{"compound": "HfCuIr₂Co₂Al₂", "space_group": "P-4m2", "method": "SOGGA", "average DOS within approximately ±0.2 eV of the Fermi level [states/eV per atom]": 0.383}
{"compound": "Au2HgSiS3Se", "space_group": "Cm", "method": "PBEsol", "V/N [Å3/atom]": 22}
{"compound": "Au3Ni4In2", "space_group": "C2/m", "system": "+2% biaxial strain in the (001) plane, other dimensions held", "method": "PET-OMAD-S (machine-learned potential)", "total energy per atom referenced to zero strain [meV per atom]": 12.32, "average in-plane stress (tensile positive) [GPa]": 6.430}
{"compound": "AgSnBi", "space_group": "P4₂/mmc", "method": "r2SCAN+SOC", "remark": "doubtful: it includes the strain energy of another functional's geometry", "ΔE relative to the F-43m configuration [meV per atom]": -9.724}
{"compound": "In₃AsS₃", "space_group": "P2₁/m", "method": "PBEsol", "V/N [Å3/atom]": 23}
{"compound": "La6GdSe8", "space_group": "Fm-3m", "system": "-1.2% biaxial strain in the (001) plane", "method": "HSE06", "average DOS within approximately ±0.4 eV of the Fermi level [states/eV per atom]": 0.390, "max. atomic spin moment ms [Bohr magnetons]": 7.115, "total energy per atom referenced to zero strain [meV per atom]": 4.515, "average in-plane stress (tensile positive) [GPa]": -2.117}
{"compound": "BaCdAsF", "space_group": "P4/nmm", "system": "uniaxial strain ∥ [001]: +0.75%", "method": "LDA", "calculated direct band gap [eV]": 0.996}
{"compound": "manganese aluminum (MnAl)", "space_group": "Imma", "system": "nonmagnetic calculation", "method": "optB86b-vdW", "remark": "doubtful: it includes the strain energy of another functional's geometry", "energy referenced to the solution from a ferromagnetic initial guess [meV per Mn atom]": 115.7}